Formula; System; Theory; Remark; per-atom atomisation energy of the adsorbed cluster into gas-phase atoms, leaving the clean slab [eV]; Splitting energy into 4-atom + 2-atom adsorbed clusters [eV]; Splitting energy into 3-atom + 3-atom adsorbed clusters [eV]
a 6-atom Sb cluster on TiN(111), with a full layer of F in the places of the next N; lowest form found, unreacted with the surface; r²SCAN+rVV10; "this method missed its lab check; an idealized termination"; 2.33; 1.33; 2.73